Calculations on HfPt12Sn3 (P4/mmm, tetragonal) with r2SCAN yield a main component V_zz of the EFG tensor at Hf of -0.81 ×10²¹ V/m², an abs(C_Q) for Hf of 65.7 MHz and a highest Hf NQR frequency of 14.1 MHz.
With r2SCAN, we obtain for AgSnIrS3 (Cmcm, orthorhombic) an abs(C_Q) for Ir of 256 MHz and a highest Ir NQR frequency of 146 MHz.
Calculations on Ca2CoRuO6 (P-1, triclinic) with r²SCAN+U yield a Co 3d orbital occupancy per atom of 6.8, a centroid of the occupied Co 3d PDOS (E_VBM = 0) of -5.16 eV, a Ru 4d orbital occupancy per atom of 5.6, a centroid of the occupied Ru 4d PDOS (E_VBM = 0) of -4.33 eV, an O 2p orbital occupancy per atom of 5.1 and a centroid of the occupied O 2p PDOS (E_VBM = 0) of -2.96 eV.
With r²SCAN + spin-orbit coupling, we obtain for MnFe3As4 (Pm, monoclinic) a magnetocrystalline anisotropy constant of 0.032 MJ/m³ and a MAE of 0.0059 meV per magnetic atom.
With r2SCAN, we obtain for Ba3AgZn (C2/m, monoclinic) a main component V_zz of the EFG tensor at Ag of -4.17 ×10²¹ V/m², an EFG asymmetry (Ag) of 0.16, a main component V_zz of the EFG tensor at Zn of -4.30 ×10²¹ V/m², an EFG asymmetry (Zn) of 0.74, an abs(C_Q) for Zn of 12.7 MHz and a highest Zn NQR frequency of 3.50 MHz.
With r2SCAN, we obtain for SrCaSn (Pnma, orthorhombic) an effective mass of the hole polaron of 0.53 m0.
Calculations on electrons in Bi2Ge2Se5 (P-3m1) with HSE06 + spin-orbit coupling yield a max. power factor/τ (T = 600 K) of 19 ×10¹⁰ W/(m K² s) and a max. power factor/τ (T = 900 K) of 37 ×10¹⁰ W/(m K² s).
Calculations on K2CuIn3Se6 (C2/c, monoclinic) (on the r2SCAN+rVV10 structure) with G0W0@r²SCAN yield a theoretical minimum direct band gap of 2.09 eV.
Calculations on CaCuScSe3 (P21/m, monoclinic) with GW (G0W0@r²SCAN) yield a theoretical minimum direct band gap of 1.61 eV, a theoretical fundamental gap including spin–orbit effects of 1.58 eV and a theoretical lowest direct bandgap including spin-orbit interaction of 1.59 eV.
Calculations on NbSn2 on InAlAs2(001) with r2SCAN yield an interfacial energy per unit area (γ_int) of 0.86 J m-2.
Calculations on the 193Ir Mössbauer spectrum of Ca2IrPtSn4 (Amm2, orthorhombic) with r2SCAN yield a quadrupole splitting ΔE_Q of Ir of -1.44 mm/s, a main component V_zz of the EFG tensor at Ir of -8.44 ×10²¹ V/m² and an EFG asymmetry (Ir) of 0.82.
With HSE06, we obtain for a Co-for-Nb substitution in Nb28.57O71.43 glass (mean over sites) (remark: this method missed its lab check; a learned potential made the glass) an E_vert(-3→-2) referenced to the valence band maximum of 1.25 eV and a vertical (Franck–Condon) -3 → -2 transition level below the CBM of 3.06 eV.
With r2SCAN, we obtain for double perovskite NaLa2OsO6 a main component V_zz of the EFG tensor at Os of 2.53 ×10²¹ V/m², an EFG asymmetry (Os) of 0.52, an abs(C_Q) for Os of 52.6 MHz and a highest Os NQR frequency of 27.5 MHz.
With r2SCAN, we obtain for the 193Ir Mössbauer spectrum of Sc4Ir2CuZn (R-3m, rhombohedral) a quadrupole splitting ΔE_Q of Ir of 0.01 mm/s, a main component V_zz of the EFG tensor at Ir of 0.077 ×10²¹ V/m² and an EFG asymmetry (Ir) of 0.00.
Calculations on RhAuBi3 (P21/c, monoclinic) with r²SCAN+rVV10 yield an EFG asymmetry (Rh) of 0.25, a main component V_zz of the EFG tensor at Au of -8.81 ×10²¹ V/m², an EFG asymmetry (Au) of 0.29, an abs(C_Q) for Au of 116 MHz and a highest Au NQR frequency of 59.1 MHz.
Calculations on antimony arsenide (SbAs) (R3m, rhombohedral) with rev-vdW-DF2 yield a ΔE_f of -0.01 eV atom⁻¹.
Calculations on CaGeTe2 (Pm) with HSE06 yield a theoretical fundamental gap including spin–orbit effects of 1.13 eV and a theoretical lowest direct bandgap including spin-orbit interaction of 1.19 eV.
With r²SCAN with HSE06 band edges, we obtain for a W-for-Ga substitution in beta-gallium oxide (site 4i at 0.34 0 0.19, in the growth that favours it most) a defect formation energy at mid-gap of -0.71 eV.
With r2SCAN, we obtain for YPtGa (Pnma, orthorhombic) a main component V_zz of the EFG tensor at Pt of 27.6 ×10²¹ V/m² and an EFG asymmetry (Pt) of 0.32.
With r2SCAN, we obtain for RbCoOsP2 (I-4m2, tetragonal) a main component V_zz of the EFG tensor at Co of -0.68 ×10²¹ V/m².
With r²SCAN + spin-orbit coupling, we obtain for V5Co (Cmmm, orthorhombic) a magnetocrystalline anisotropy constant of 0.050 MJ/m³ and a MAE of 0.024 meV per magnetic atom.
Calculations on a Mo-for-vanadium substitution in AlV3O9 (C2/c, monoclinic) (site 8f at 0.12 0.1 0.18, in the growth that favours it most) with r²SCAN with HSE06 band edges yield a defect formation energy at mid-gap of -0.12 eV.
Calculations on KFeVS3 (P21/m) with r²SCAN shifted to the HSE06 gap yield a theoretical excess of the optical onset over the energy gap of 0.21 eV, a photon energy hν at the 10 per micron onset of direct absorption of 2.15 eV, a direct-transition absorption coefficient α(589 nm) of 7.8 per μm and an ideal PCE at 0.5 μm absorber thickness (direct transitions only) of 24.0 %.
With r²SCAN with hybrid band edges, we obtain for the a-Sc0.8Nb0.2O1.7/4H-SiC heterojunction (remark: a learned potential made the glass; this method failed a lab check: barrier for electrons) a ΔE_c (insulator relative to the semiconductor) of -0.031 eV.